Simulation summary

| compound | case | theory | remark | result |
|---|---|---|---|---|
| charge-compensated Gd/Sc co-doped polar orthorhombic HfO₂ (Pca2_1) with Gd on 6.25% and Sc on 6.25% of cation sites and vacancies on 3.12% of O sites | stress-free, one quasi-random Hf28Gd2Sc2O62 cell, uniform polarization reversal with oxygen crossing the cation planes, through Pbcm | r2SCAN+rVV10 | not checked against measurements | polarization switching barrier 161.2 meV per formula unit; energy of the switched state relative to the initial state, with the dopant sites unchanged -1.7 meV per formula unit; Ps = ΔP/2 along the c axis 69.3 μC cm⁻² |
| charge-compensated Gd/Ce co-doped polar orthorhombic Hf₀.₅Zr₀.₅O₂ (Pca2_1) with Gd on 6.25% and Ce on 3.12% of cation sites and vacancies on 1.56% of O sites | stress-free, one quasi-random Zr15Hf14Gd2CeO63 cell, uniform polarization reversal with the polar and spacer layers swapping roles | DFT-r2SCAN | not checked against measurements | polarization switching barrier 44.1 meV per formula unit; energy of the switched state relative to the initial state, with the dopant sites unchanged 21.3 meV per formula unit; Ps = ΔP/2 along the c axis 43.9 μC cm⁻² |
| polar orthorhombic (Pca21) Hf0.5Zr0.5O2 with Gd on 6.25% of the cation sites and Ta on 6.25% of the cation sites | stress-free, one quasi-random Hf14Zr14Gd2Ta2O64 cell, lowest unconstrained path found for polarization reversal in 32 formula units | DFT-PBEsol | not checked against measurements; its saddle is one of uniform reversal | polarization switching barrier 42.4 meV per formula unit |
| Sc-doped wurtzite AlN with Sc on 20.8% of cation sites | stress-free, one quasi-random Al38Sc10N48 cell, lowest unconstrained path found for polarization reversal in 48 formula units | DFT (LDA) | not checked against measurements | polarization switching barrier 79.3 meV per formula unit |
| wz-Zn₀.₆₇Mg₀.₃₃O with Y and compensating vacancies on 4.17% and 2.08% of the cation lattice sites, respectively | stress-free, one quasi-random Zn29Mg16Y2O48 cell, lowest unconstrained path found for polarization reversal in 48 formula units | r2SCAN+rVV10 | not checked against measurements | polarization switching barrier 25.3 meV per formula unit |
| wurtzite AlN with Sc on 12.5% of the cation sites | stress-free, one quasi-random Al42Sc6N48 cell, lowest unconstrained path found for polarization reversal in 48 formula units | r2SCAN+rVV10 | not checked against measurements | polarization switching barrier 79.8 meV per formula unit |
| Y-doped wurtzite GaN with Y on 16.7% of cation sites | stress-free, one quasi-random Ga40Y8N48 cell, lowest unconstrained path found for polarization reversal in 48 formula units | DFT-r2SCAN | not checked against measurements | polarization switching barrier 85.5 meV per formula unit |
| magnesium-doped Hf₀.₅Zr₀.₅O₂ in the polar Pca2_1 phase, Mg on 3.12% of cation sites with compensating V_O on 1.56% of O sites | (111) film at -2% biaxial strain, one quasi-random Zr16Hf15MgO63 cell, uniform polarization reversal with the polar and spacer layers swapping roles | r2SCAN+rVV10 | not checked against measurements | polarization switching barrier 48.3 meV per formula unit; energy of the switched state relative to the initial state, with the dopant sites unchanged 25.3 meV per formula unit; Ps = ΔP/2 along the c axis 53.7 μC cm⁻²; out-of-plane spontaneous polarisation 32.0 μC cm⁻² |
| Nd-doped wurtzite GaN with Nd on 4.17% of cation sites | stress-free, one quasi-random Ga46Nd2N48 cell, uniform polarization reversal through the layered hexagonal structure | DFT-r2SCAN | not checked against measurements | polarization switching barrier 469.8 meV per formula unit; energy of the switched state relative to the initial state, with the dopant sites unchanged 0.0 meV per formula unit; Ps = ΔP/2 along the c axis 130.4 μC cm⁻² |
| Si-substituted Pca2₁ HfO₂, 6.25% of cation sites | (111) film at 0% biaxial strain, one quasi-random Hf30Si2O64 cell, uniform polarization reversal through the tetragonal structure | DFT (LDA) | not checked against measurements; the tetragonal structure is distorted | polarization switching barrier 42.5 meV per formula unit; energy of the switched state relative to the initial state, with the dopant sites unchanged 14.0 meV per formula unit; Ps = ΔP/2 along the c axis 46.9 μC cm⁻² |
| polar orthorhombic (Pca21) ZrO2 with Gd on 3.12% of the cation sites and F on 1.56% of the anion sites | stress-free, one quasi-random Zr31GdO63F cell, uniform polarization reversal through the tetragonal structure | DFT (LDA) | not checked against measurements | polarization switching barrier 37.0 meV per formula unit; energy of the switched state relative to the initial state, with the dopant sites unchanged 2.8 meV per formula unit; Ps = ΔP/2 along the c axis 54.3 μC cm⁻² |
| B-doped wurtzite AlN with B on 16.7% of cation sites | (0001) film at 0% biaxial strain, one quasi-random Al40B8N48 cell, uniform polarization reversal through the layered hexagonal structure | DFT (LDA) | not checked against measurements | polarization switching barrier 366.6 meV per formula unit; energy of the switched state relative to the initial state, with the dopant sites unchanged 1.2 meV per formula unit |